Simulation summary

We ran DFT-PBEsol on TiMgTeO6 in P312, #149 and found that its lowest optical phonon at the zone centre (negative if imaginary) is 83.16 cm⁻¹.
We ran rVV10 on NbTaHf2S4Se4 in C2/m, #12 and found that its lowest optical phonon at the zone centre (negative if imaginary) is 60.84 cm⁻¹.
When TlAgS in P-6m2, #187 is calculated with DFT-r2SCAN, the density is 7.786 g/cm³, the mean distance to the nearest neighbour is 2.795 Å, the lattice constant a is 4.345 Å, the lattice constant c is 4.491 Å and the mean distance from the Ag site to its 3 nearest neighbours is 2.509 Å.
When Co4IrNi3 in C222, #21 is calculated with DFT-PBEsol (remark: doubtful: it relaxed to a cell whose proportions differ from the given one's by over 8%), the bulk modulus is 243 GPa.
We ran HSEsol on Cu2Rb2SeTe in P-6m2, #187 and found that its calculated band gap is 0.72 eV.
We ran DFT-HSE06 on Ga2InGe in P4/mmm, #123 and found that its calculated band gap is 0.00 eV.
When Ba2AsPS6 in R3 (on the lattice of Ca2AsPS6) is calculated with rVV10, the mean distance to the nearest neighbour is 2.320 Å and the mean distance from the Ba site to its 6 nearest neighbours is 3.312 Å.
When Al2PtHf6 in P-62m, #189 (at a pressure of 6 GPa) is calculated with OFR2, the density of states within about 0.2 eV of the Fermi level is 0.787 states/eV per atom.
When Ti2TaNbCu8 in C2/m (-1% biaxial strain in the (010) plane) is calculated with DFT-HSE06, the density of states within about 0.4 eV of the Fermi level is 0.342 states/eV per atom, the energy relative to the unstrained cell is 2.890 meV/atom and the mean in-plane stress, positive in tension is -3.528 GPa.
We ran PBEsol+SOC on CoFeMoSi in F-43m, #216 and found that its density of states within about 0.2 eV of the Fermi level is 0.798 states/eV per atom, its largest spin moment on one atom is 1.189 μB and its largest orbital moment on one atom, in size is 0.043 μB.
We ran DFT-r2SCAN on NiPdGe in P4/nmm, #129 (+1% uniaxial strain parallel to [110]) and found that its volume is 13.6 Å³ per atom.
When Al2CuSe4 in I-42m, #121 is calculated with DFT-PBEsol, the elastic constant C33 is 63.92 GPa, the elastic constant C44 is 26.71 GPa, the Poisson's ratio (Hill average) is 0.300, the longitudinal speed of sound in a polycrystal is 3.876 km/s, the transverse speed of sound in a polycrystal is 2.071 km/s and the elastic Debye temperature is 243.8 K.
When K2NiF4-type VSr2O4 is calculated with TM, the net moment is 0.14 μB per atom.
We ran MACE-MPA-0 (machine-learned potential) on GaCd2AgTe4 in Pmn21, #31 and found that its volume is 34.3 Å³ per atom.
We ran DFT-PBEsol on Mg2Hg2S3Se in P3m1 (remark: doubtful: the gap is so narrow that the bands may be inverted) and found that its hole mass (harmonic mean over directions) is 0.195 m_e.
When CSi9 in Imm2, #44 is calculated with GFN1-xTB (tight binding) (remark: doubtful: so small a gap may close between the k-points), the calculated band gap is 0.09 eV.